r2SCAN meta-GGA run on Cu₃Ag (P4/mmm), isolated La solute atom (remark: it replaces Ag; with a chemical potential of 0.0 eV for the replaced atom) finished: solution energy referenced to the solute's elemental chemical potential = 0.89 eV
r2SCAN meta-GGA run on Ni₀.₇₄₆Ir₀.₂₅₄ (Fm-3m), substitutionally disordered alloy finished: mixing enthalpy = 21.3 meV/atom, alloy interaction parameter = 0.113 eV per shared site, net spin magnetic moment per atom = 0.67 Bohr magnetons per atom, ρ = 13.2 g/cm^3, relative volume of mixing ΔV_mix/V_Vegard = 2.3 %